an In vacancy with added H near the interface of amorphous HfO2 on amorphous In2O3, 3.0 Å into the amorphous In2O3 from interface 1; TASK (remark: one site in one model; a metastable level in HSE06; the glass itself may hold the carrier; includes a wider rearrangement of the stack; a broken-symmetry spin state; its depth differs with its charge; the same calculation in HSE06 missed its lab check); thermodynamic transition level ε(+4/+3) relative to the valence band maximum of amorphous In₂O₃: 0.07 eV; thermodynamic transition level ε(+3/+2) relative to the valence band maximum of amorphous In₂O₃: 0.21 eV